Computed values

Fe13Si3 in Amm2
functional: DFT-r2SCAN
net magnetic moment: 2.01 μB/atom